Task: estimate the r2SCAN+rVV10 result for PaAgTe3 [Cmcm].
Answer: formation enthalpy -0.69 eV atom⁻¹

Task: estimate the r2SCAN+rVV10 result for SnCs2O2 [Pnma].
Answer: formation enthalpy -1.58 eV atom⁻¹

Q: What does r2SCAN meta-GGA give for RhThC2 [Amm2]?
A: The formation enthalpy is -0.38 eV atom⁻¹.

Q: What does r2SCAN meta-GGA give for ZrMg4Pr [P4/nmm]?
A: The formation enthalpy is -0.04 eV atom⁻¹.

Q: What does r2SCAN meta-GGA give for MgAgAs-type NiLuSb?
A: The formation enthalpy is -0.96 eV atom⁻¹.

Q: What does r2SCAN meta-GGA give for V2Nb3Ge3 [P6_3/mcm]?
A: The formation enthalpy is -0.50 eV atom⁻¹.

Q: What does r2SCAN meta-GGA give for ZnNa6S4 [P6_3mc]?
A: The formation enthalpy is -1.25 eV atom⁻¹.

Q: What does r2SCAN meta-GGA give for ZrPbSi2O8 [Pmma]?
A: The formation enthalpy is -2.65 eV atom⁻¹.

Task: estimate the r2SCAN meta-GGA result for MgCu4Sn [F-43m].
Answer: formation enthalpy -0.12 eV atom⁻¹

Task: estimate the r2SCAN+rVV10 result for half-Heusler CoTiSb [F-43m].
Answer: formation enthalpy -0.67 eV atom⁻¹

Task: estimate the r2SCAN meta-GGA result for LaThN2 [P4/mmm].
Answer: formation enthalpy -1.64 eV atom⁻¹

Q: What does r2SCAN+rVV10 give for Tl2PdCl3F [Amm2]?
A: The formation enthalpy is -1.20 eV atom⁻¹.

Q: What does r2SCAN+rVV10 give for Al3Pd2Th [P6/mmm]?
A: The formation enthalpy is -0.88 eV atom⁻¹.

Q: What does r2SCAN+rVV10 give for GaZn2Se3Br [P1]?
A: The formation enthalpy is -0.81 eV atom⁻¹.

Q: What does r2SCAN meta-GGA give for Sc2KF7 [Cmmm]?
A: The formation enthalpy is -4.06 eV atom⁻¹.

Q: What does r2SCAN meta-GGA give for TmCuSi [P-6m2] (no spin)?
A: The formation enthalpy is -0.69 eV atom⁻¹.